Simulation summary

hexagonal Li5Sn (space group P6/mmm)
functional: r²SCAN
volume: 18.2 A^3/atom